First-principles data

Mo2 Nb3 W1 (Cm) | r²SCAN | minimum atomic pair distance r_min: 2.735 Å
Eu1 Ge1 Pt1 (P213), (001) slab, slab thickness = 6.5 Å | PBEsol | minimum atomic pair distance r_min: 2.384 Å